Cr2VMoO6 (R3) by r²SCAN+U => electrons per atom (filled shells, O 2p) 5.0, band centre from the valence band top (filled shells, O 2p) -4.62 eV
CaIrO3 (R-3c) by DFT (r2SCAN) => electrons per atom (filled shells, Ir 5d) 6.7, band centre from the Fermi level (filled shells, Ir 5d) -3.74 eV, electrons per atom (filled shells, O 2p) 5.0, band centre from the Fermi level (filled shells, O 2p) -4.44 eV
CaBeAsH (R-3m) by DFT (r2SCAN) => electrons per atom (filled shells, As 4s) 1.4, band centre from the valence band top (filled shells, As 4s) -10.50 eV, electrons per atom (filled shells, As 4p) 4.2, band centre from the valence band top (filled shells, As 4p) -2.16 eV, electrons per atom (filled shells, H 1s) 1.3, band centre from the valence band top (filled shells, H 1s) -4.91 eV
ZrCuGaGe (P4/nmm) by DFT (r2SCAN) => electrons per atom (filled shells, Ga 4p) 2.0, band centre from the Fermi level (filled shells, Ga 4p) -2.94 eV, electrons per atom (filled shells, Ge 4s) 1.4, band centre from the Fermi level (filled shells, Ge 4s) -8.91 eV, electrons per atom (filled shells, Ge 4p) 3.1, band centre from the Fermi level (filled shells, Ge 4p) -3.19 eV